Simulation summary

Fe2Nd2Si2C in C2/m / DFT-r2SCAN / electric field gradient V_zz at Fe: -2.85 ×10²¹ V/m² / η_Q(Fe): 0.46 / electric field gradient V_zz at Si: 4.30 ×10²¹ V/m² / η_Q(Si): 0.61 / electric field gradient V_zz at C: -2.74 ×10²¹ V/m² / η_Q(C): 0.33
SnCsPS4 in Pnma / r2SCAN+rVV10 / cell volume per atom: 27.0 A^3/atom
Al5Y4Ca in P4/mmm / DFT-r2SCAN / bulk modulus B: 59 GPa
HgPbTlCl5 in C2/c / r2SCAN+rVV10 / cell volume per atom: 31.4 A^3/atom
ScBaTe2 in R-3m / r2SCAN+rVV10 / formation energy: -1.65 eV per atom
Y2IrB6 in Pbam / DFT-r2SCAN / abs. cross section per particle volume (small sphere in water, 400–700 nm): 12 μm²/μm³ / abs. cross section per particle volume (small sphere in water, 700–1350 nm): 6.7 μm²/μm³
GaY4Te2S in P2/m / r2SCAN+rVV10 / electric field gradient V_zz at Ga: 1.94 ×10²¹ V/m² / η_Q(Ga): 0.52 / magnitude of the Ga quadrupole coupling constant: 8.01 MHz / frequency of the uppermost Ga NQR line: 4.18 MHz / electric field gradient V_zz at S: -1.13 ×10²¹ V/m² / η_Q(S): 0.41
scandium nickel borocarbide (ScNi2B2C) in I4/mmm / DFT-r2SCAN / reflectance at 450 nm: 46 % / reflectance at 550 nm: 49 % / reflectance at 633 nm: 53 % / reflectance at 650 nm: 54 %
Sr2CuO2I in R-3m / DFT-r2SCAN / Cu 3d orbital occupancy per atom: 9.5 / occupied Cu 3d band centre relative to the VBM: -1.26 eV / O 2p orbital occupancy per atom: 5.3 / occupied O 2p band centre relative to the VBM: -2.57 eV / I 5p orbital occupancy per atom: 5.7 / occupied I 5p band centre relative to the VBM: -2.48 eV
MgBaAs2 in I4/mmm / r2SCAN+rVV10 / hyperbolic window width: 1.61 eV / ⟨ε_2^inter⟩ (800–2500 nm): 3.6
PdCa2SrBa in P4/mmm / DFT-r2SCAN / ρλ along the worst axis: 29.3 ×10⁻¹⁶ Ω m²
Zn3Pt4Mn in I4/mmm / DFT-r2SCAN / electric field gradient V_zz at Mn: -2.45 ×10²¹ V/m² / η_Q(Mn): 0.00 / magnitude of the Mn quadrupole coupling constant: 19.6 MHz / frequency of the uppermost Mn NQR line: 5.87 MHz
Pt14PdMo in P4/mmm / DFT-r2SCAN / calculated energy gap: 0.00 eV
Pu3CSb in Pm-3m / DFT-r2SCAN / Pu 6d orbital occupancy per atom: 2.1 / Pu 5f orbital occupancy per atom: 5.4 / band center ε_5f − E_F of occupied Pu states: -1.18 eV / C 2p orbital occupancy per atom: 2.9 / band center ε_2p − E_F of occupied C states: -2.70 eV / Sb 5s orbital occupancy per atom: 1.3
SrPb2CdF8 in Pmmm / DFT-r2SCAN / m_e* along a: 0.53 m0 / effective mass of electrons along the crystallographic b axis: 0.56 m0 / m_e*[001]: 0.62 m0
Al4AgSc5 in P4/mmm / DFT-r2SCAN / Sc–Al nearest-neighbor distance: 2.91 angstrom / Sc–Ag nearest-neighbor distance: 2.95 angstrom
BaNi in P63/mmc / r2SCAN+rVV10 / ⟨ε_2^inter⟩ (800–2500 nm): 21
Y8Ge3BiTe4 in R-3m / r2SCAN+rVV10 / ρλ along the worst axis: 47.8 ×10⁻¹⁶ Ω m²
SnAuTi in P6_3mc / DFT-r2SCAN / cell volume per atom: 19.7 A^3/atom
C21H12F3NO3 in P-1 / r2SCAN+rVV10 / C 2p orbital occupancy per atom: 2.6 / occupied C 2p band centre relative to the VBM: -5.58 eV / H 1s orbital occupancy per atom: 0.7 / occupied H 1s band centre relative to the VBM: -6.49 eV / O 2p orbital occupancy per atom: 4.3 / occupied O 2p band centre relative to the VBM: -4.90 eV
RuMnLaSi2 in I-4m2 / DFT-r2SCAN / lanthanum site moment: -0.07 μ_B / manganese site moment: 3.12 μ_B / ruthenium site moment: -0.13 μ_B / silicon site moment: -0.07 μ_B
Zn2Au5Sr in Immm / DFT-r2SCAN / formation energy: -0.38 eV per atom
TaNiRa2O6 in Fm-3m / r2SCAN+U / μ_0M_s: 0.084 T / degree of spin polarisation at the Fermi energy: 100 %
PbCaBr4 in C2/m / DFT-r2SCAN / r2SCAN band gap without spin-orbit coupling: 3.53 eV
IrFeSe4 in P2_1/c / DFT-r2SCAN / Ir–Se nearest-neighbor distance: 2.50 angstrom / Fe–Se nearest-neighbor distance: 2.51 angstrom
SnRh2Ca6 in Immm / DFT-r2SCAN / total m_s (with SOC): 1.20 μB per formula unit
Pd8AgAs2 in C2/m / DFT-r2SCAN / cell volume per atom: 16.0 A^3/atom
B2 CdAg / DFT-r2SCAN / shear modulus G: 19.3 GPa / Young modulus: 53.8 GPa / Poisson's ratio (μ): 0.40 / mass per unit volume: 9.78 g/cc / incompressibility K: 88.2 GPa / universal anisotropy: 18
CuPt2Mn in I4/mmm / DFT-r2SCAN / ρλ along the worst axis: 13.8 ×10⁻¹⁶ Ω m²
Ca4GeSb in C2/c / DFT-r2SCAN / plasma frequency: 2.06 eV / rms electron group velocity at E_F: 4.85 ×10⁵ m/s / bulk resistivity × electron mean free path: 66.4 ×10⁻¹⁶ Ω m² / smallest intraband plasma frequency: 0.47 eV / maximum Drude plasma frequency: 3.47 eV / figure of merit ρλ along the optimal transport axis: 24.9 ×10⁻¹⁶ Ω m²
Fe2Ra2LiN3 in C2/c / DFT-r2SCAN / cell volume per atom: 18.2 A^3/atom
LaBa in P4/nmm / DFT-r2SCAN / barium site moment: -0.15 μ_B / lanthanum site moment: 0.16 μ_B